HSE gives a neutral Ca-site vacancy (V_Ca) (8-fold site) in calcium digermanide [P3̄m1] (36-atom simulation cell, Ge-rich chemical potentials) (remark: doubtful: it includes the strain energy of another functional's geometry) a formation energy E_f of 1.23 eV.

DFT-LDA gives the neutral O interstitial (Oᵢ) in Zn₂ScLa [P4/mmm] (relative to the pure elements, supercell of 32 atoms) (remark: doubtful: it includes the strain energy of another functional's geometry) a formation energy E_f of -4.84 eV.

r²SCAN gives a neutral Rh-site vacancy (V_Rh) (site 2 of 3) in Rh₃W [C2/m] (32-atom simulation cell, Rh-rich chemical potentials) a formation energy E_f of 2.82 eV.

SevenNet-0+D3(BJ) (machine-learned potential) predicts that a neutral H-site vacancy (V_H) (site 3 of 5) in C₆NH₆Br₃ [P2₁/m] (relative to the pure elements, supercell of 32 atoms) has a formation energy E_f of 2.47 eV.

DFT-LDA predicts that a neutral Ga vacancy (next to 1 In, 1 P and 2 Sb) in In3Ga3P4Sb2 [P1] (36-atom cell, from the pure elements) (remark: doubtful: it includes the strain energy of another functional's geometry) has a formation energy E_f of 2.05 eV.

r²SCAN-L gives a neutral C interstitial in BaFe2Al9 [P6/mmm] (24-atom cell, from the pure elements) (remark: doubtful: it includes the strain energy of another functional's geometry) a formation energy E_f of 2.25 eV.

HSE gives a neutral H interstitial in CoPtNi6 [P-6m2] (24-atom cell, from the pure elements) (remark: doubtful: it includes the strain energy of another functional's geometry) a formation energy E_f of -0.44 eV.

r²SCAN gives the neutral Cu interstitial (Cuᵢ) in TaLa₆O₁₂ [R3̄] (relative to the pure elements, supercell of 38 atoms) a formation energy E_f of -1.73 eV.